DFT-r2SCAN predicts that an O atom (bonded to 2 In and 1 Ga; 3.37 Å from the defect) at an O vacancy holding one H (charge -1; as H on metal; the missing O was bonded to 1 In and 2 Ga; nearest metals Ga at 1.7 Å, Ga at 1.9 Å, In at 2.0 Å, In at 3.2 Å and Ga at 3.2 Å) in a-InGaO (In:Ga = 3:1) (remark: such values missed their lab check; a learned potential made the glass; it may ionize in a larger cell; metals trap two of the electrons, and in HSE06 such forms are almost never as stable as charge +1) has an electric quadrupole coupling constant C_Q of the O-17 nucleus of 3.75 MHz and a η_Q of 0.43.
DFT-r2SCAN gives an O atom (bonded to 1 Ga and 3 Zn; 2.99 Å from the defect) at an O vacancy (charge 0; the missing O was bonded to 1 Ga and 3 Zn; nearest metals Ga at 1.6 Å, Zn at 1.6 Å, Zn at 1.9 Å, Zn at 2.5 Å and Zn at 3.3 Å) in amorphous 1:3:6 indium-gallium-zinc oxide (remark: such values missed their lab check; a learned potential made the glass) an electric quadrupole coupling constant C_Q of the O-17 nucleus of 3.73 MHz and a η_Q of 0.39.
DFT-r2SCAN gives an O atom (bonded to 3 In; 3.43 Å from the defect) at an O vacancy (charge 0; the missing O was bonded to 3 In and 1 Ga; nearest metals In at 1.7 Å, Ga at 1.7 Å, In at 2.6 Å, In at 2.8 Å and In at 3.5 Å) in amorphous 3:1:1 indium-gallium-zinc oxide (remark: such values missed their lab check; a learned potential made the glass) an electric quadrupole coupling constant C_Q of the O-17 nucleus of 5.64 MHz and a η_Q of 0.51.
DFT-r2SCAN predicts that an O atom (bonded to 2 In and 1 Ga; 3.80 Å from the defect) at an O vacancy holding one H (charge -1; as H on metal; the missing O was bonded to 1 In, 2 Ga and 1 Zn; nearest metals Ga at 1.8 Å, In at 2.0 Å, In at 2.2 Å, Zn at 2.5 Å and In at 3.2 Å) in amorphous 1:2:1 indium-gallium-zinc oxide (remark: such values missed their lab check; a learned potential made the glass; the structure isn't a minimum in HSE06; metals trap two of the electrons, and in HSE06 such forms are almost never as stable as charge +1) has an electric quadrupole coupling constant C_Q of the O-17 nucleus of 4.22 MHz and a η_Q of 0.85.
HSE06 on r2SCAN geometries predicts that an O atom (bonded to 2 In and 1 Ga at 1.86 to 2.14 Å) in non-crystalline InGaZnO4 formed by cooling at 270 kelvin per picosecond (defect-free, quenched sample 7) (remark: such values missed their lab check; a learned potential made the glass) has an electric quadrupole coupling constant C_Q of the O-17 nucleus of 5.43 MHz.
LAK on r2SCAN geometries gives an O atom (bonded to 2 Ga and 1 Zn; 3.91 Å from the defect) at interstitial H (charge +1; as a hydroxyl; nearest metals Ga at 2.4 Å, Ga at 2.5 Å, Zn at 2.8 Å, Zn at 2.9 Å and Zn at 3.3 Å) in a-GaZnO (Ga:Zn = 2:1) (remark: such values missed their lab check; a learned potential made the glass; includes a lasting rearrangement of the glass) an electric quadrupole coupling constant C_Q of the O-17 nucleus of 5.48 MHz.
LAK on r2SCAN geometries gives an O atom (bonded to 4 In; 2.45 Å from the defect) at an O vacancy (charge +2; the missing O was bonded to 3 In and 1 Ga; nearest metals In at 2.2 Å, In at 2.3 Å, In at 2.4 Å, Ga at 2.4 Å and In at 3.1 Å) in amorphous In-Ga-Zn oxide (In:Ga:Zn = 4:1:1) (remark: such values missed their lab check; a learned potential made the glass) an electric quadrupole coupling constant C_Q of the O-17 nucleus of 3.61 MHz.
DFT-r2SCAN predicts that an O atom (bonded to 3 In and 1 Zn; 3.29 Å from the defect) at an O vacancy (charge 0; the missing O was bonded to 3 In; nearest metals In at 1.8 Å, In at 1.8 Å, In at 3.0 Å, In at 3.2 Å and In at 3.5 Å) in amorphous In-Ga-Zn oxide (In:Ga:Zn = 10:1:1) (remark: such values missed their lab check; a learned potential made the glass) has an electric quadrupole coupling constant C_Q of the O-17 nucleus of -2.44 MHz and a η_Q of 0.38.
LAK on r2SCAN geometries predicts that an O atom (bonded to 1 In, 1 Ga and 2 Zn; 3.05 Å from the defect) at interstitial H (charge -1; as a hydroxyl; nearest metals Zn at 2.4 Å, Zn at 2.6 Å, Ga at 2.7 Å, In at 2.8 Å and In at 2.8 Å) in amorphous 4:2:3 indium-gallium-zinc oxide (remark: such values missed their lab check; a learned potential made the glass; metals trap two of the electrons, and in HSE06 such forms are almost never as stable as charge +1) has an electric quadrupole coupling constant C_Q of the O-17 nucleus of 1.39 MHz.
DFT-r2SCAN predicts that an O atom (bonded to 1 In and 2 Ga; 3.74 Å from the defect) at interstitial H (charge -1; as H on metal; nearest metals Ga at 1.8 Å, In at 1.9 Å, Ga at 2.8 Å, In at 3.1 Å and In at 3.3 Å) in amorphous 2:2:1 indium-gallium-zinc oxide (remark: such values missed their lab check; a learned potential made the glass; usually not the lowest form at this charge) has an electric quadrupole coupling constant C_Q of the O-17 nucleus of 5.58 MHz and a η_Q of 0.20.
HSE06 on r2SCAN geometries gives an O atom (bonded to 3 In and 1 Zn; 3.99 Å from the defect) at interstitial H (charge -1; as H on metal; nearest metals In at 1.9 Å, In at 1.9 Å, In at 2.5 Å, In at 2.8 Å and Zn at 3.3 Å) in amorphous In-Ga-Zn oxide (In:Ga:Zn = 5:1:3) (remark: such values missed their lab check; a learned potential made the glass; usually not the lowest form at this charge) an electric quadrupole coupling constant C_Q of the O-17 nucleus of 2.92 MHz.
DFT-r2SCAN gives an O atom (of a hydroxyl; neighbours Zn at 2.03 Å (which has 4 O), Zn at 2.11 Å (5 O), In at 2.18 Å (6 O); H at 0.983 Å; 0.98 Å from the defect) at interstitial H (charge +1; as a hydroxyl; nearest metals In at 2.5 Å, Zn at 2.5 Å, Zn at 2.5 Å, Ga at 2.9 Å and In at 3.2 Å) in amorphous In-Ga-Zn oxide (In:Ga:Zn = 1:1:2) (remark: such values missed their lab check; a learned potential made the glass) an electric quadrupole coupling constant C_Q of the O-17 nucleus of -5.42 MHz and a η_Q of 0.35.
HSE06 on r2SCAN geometries gives an O atom (bonded to 2 Ga and 1 Zn; 3.48 Å from the defect) at an O vacancy holding two H (charge 0; as two H on metals; the missing O was bonded to 2 Ga and 1 Zn; nearest metals Ga at 1.7 Å, Zn at 2.0 Å, Ga at 2.0 Å, Ga at 3.1 Å and In at 3.4 Å) in amorphous 1:3:2 indium-gallium-zinc oxide (remark: such values missed their lab check; a learned potential made the glass) an electric quadrupole coupling constant C_Q of the O-17 nucleus of 6.07 MHz.
r2SCAN with semicore states predicts that an O atom (bonded to 3 In at 2.02 to 2.19 Å) in In2O3 in the amorphous phase (defect-free, quenched sample 3) (remark: such values missed their lab check; a learned potential made the glass) has an electric quadrupole coupling constant C_Q of the O-17 nucleus of 5.10 MHz.
LAK on r2SCAN geometries predicts that an O atom (bonded to 1 Ga and 3 Zn at 1.80 to 2.36 Å) in amorphous 1:1:4 indium-gallium-zinc oxide (defect-free, quenched sample 1) (remark: such values missed their lab check; a learned potential made the glass) has an electric quadrupole coupling constant C_Q of the O-17 nucleus of -3.42 MHz.
DFT-r2SCAN gives an O atom (bonded to 3 In and 1 Ga; 3.51 Å from the defect) at interstitial H (charge +1; as a hydroxyl; nearest metals Ga at 2.4 Å, In at 2.7 Å, Ga at 2.8 Å, In at 2.9 Å and In at 3.1 Å) in amorphous In-Ga oxide (In:Ga = 1:1) (remark: such values missed their lab check; a learned potential made the glass; includes a lasting rearrangement of the glass) an electric quadrupole coupling constant C_Q of the O-17 nucleus of 3.68 MHz and a η_Q of 0.26.
r2SCAN with semicore states predicts that an O atom (bonded to 1 Ga and 3 Zn at 1.88 to 2.18 Å) in a-GaZnO (Ga:Zn = 1:2) (defect-free, quenched sample 1) (remark: such values missed their lab check; a learned potential made the glass) has an electric quadrupole coupling constant C_Q of the O-17 nucleus of -2.33 MHz.
DFT-r2SCAN predicts that an O atom (bonded to 3 In and 1 Ga; 3.36 Å from the defect) at interstitial H (charge +1; as a hydroxyl; nearest metals Zn at 2.4 Å, Zn at 2.4 Å, In at 2.5 Å, Zn at 2.8 Å and In at 2.9 Å) in amorphous 5:1:6 indium-gallium-zinc oxide (remark: such values missed their lab check; a learned potential made the glass) has an electric quadrupole coupling constant C_Q of the O-17 nucleus of 2.20 MHz and a η_Q of 0.81.
HSE06 on r2SCAN geometries predicts that an O atom (bonded to 1 In and 3 Zn; 3.10 Å from the defect) at interstitial H (charge -1; as a hydroxyl; nearest metals Zn at 2.5 Å, Zn at 2.6 Å, In at 2.6 Å, In at 2.8 Å and Ga at 2.8 Å) in amorphous 2:1:1 indium-gallium-zinc oxide (remark: such values missed their lab check; a learned potential made the glass; metals trap two of the electrons, and in HSE06 such forms are almost never as stable as charge +1; includes a lasting rearrangement of the glass; the sign means little, as η is near 1) has an electric quadrupole coupling constant C_Q of the O-17 nucleus of -1.64 MHz.
HSE06 on r2SCAN geometries predicts that an O atom (bonded to 3 Ga; 3.75 Å from the defect) at interstitial H (charge +1; as a hydroxyl; nearest metals Ga at 2.5 Å, Zn at 2.6 Å, Ga at 2.8 Å, Ga at 3.4 Å and Zn at 3.5 Å) in amorphous Ga-Zn oxide (Ga:Zn = 5:1) (remark: such values missed their lab check; a learned potential made the glass; includes a lasting rearrangement of the glass) has an electric quadrupole coupling constant C_Q of the O-17 nucleus of 5.45 MHz.
LAK on r2SCAN geometries gives an O atom (bonded to 3 In and 1 Zn at 2.06 to 2.34 Å) in amorphous 3:1:2 indium-gallium-zinc oxide (defect-free, quenched sample 3) (remark: such values missed their lab check; a learned potential made the glass) an electric quadrupole coupling constant C_Q of the O-17 nucleus of -1.73 MHz.
HSE06 on r2SCAN geometries gives an O atom (bonded to 2 In and 2 Zn at 2.00 to 2.33 Å) in amorphous In-Zn oxide (In:Zn = 1:1) (defect-free, quenched sample 1) (remark: such values missed their lab check; a learned potential made the glass) an electric quadrupole coupling constant C_Q of the O-17 nucleus of 1.93 MHz.
r2SCAN with semicore states gives an O atom (bonded to 2 In and 2 Ga at 1.86 to 2.36 Å) in a-InGaO (In:Ga = 1:5) (defect-free, quenched sample 1) (remark: such values missed their lab check; a learned potential made the glass) an electric quadrupole coupling constant C_Q of the O-17 nucleus of -3.21 MHz.
HSE06 on r2SCAN geometries predicts that an O atom (bonded to 3 Ga; 3.02 Å from the defect) at interstitial H (charge +1; as a hydroxyl; nearest metals Ga at 2.5 Å, Ga at 2.7 Å, Ga at 2.8 Å, Ga at 2.8 Å and Ga at 2.8 Å) in Ga2O3 in the amorphous phase (remark: such values missed their lab check; a learned potential made the glass) has an electric quadrupole coupling constant C_Q of the O-17 nucleus of 5.89 MHz.
DFT-r2SCAN gives an O atom (bonded to 2 In and 1 Ga; 2.56 Å from the defect) at an O vacancy holding one H (charge +1; as H on metal; the missing O was bonded to 1 In and 2 Ga; nearest metals Ga at 2.1 Å, Ga at 2.5 Å, In at 3.1 Å, Ga at 3.2 Å and Ga at 3.6 Å) in a-InGaO (In:Ga = 2:1) (remark: such values missed their lab check; a learned potential made the glass) an electric quadrupole coupling constant C_Q of the O-17 nucleus of 4.80 MHz and a η_Q of 0.72.
LAK on r2SCAN geometries predicts that an O atom (bonded to 1 In and 2 Zn; 3.97 Å from the defect) at an O vacancy holding one H (charge +1; as H on metal; the missing O was bonded to 3 In and 1 Zn; nearest metals Zn at 2.2 Å, In at 2.2 Å, In at 2.3 Å, In at 2.3 Å and Zn at 3.4 Å) in amorphous In-Zn oxide (In:Zn = 2:1) (remark: such values missed their lab check; a learned potential made the glass) has an electric quadrupole coupling constant C_Q of the O-17 nucleus of 3.75 MHz.